{"compound": "zinc-blende AlSb", "system": "K_Al", "method": "DD-RSH-CAM", "remark": "this charge state isn't settled", "distance from the K atom to its nearest neighbour, Sb (charge +1) [Å]": 3.14, "displacement of the K atom from the lattice site (charge +1) [Å]": 1.44}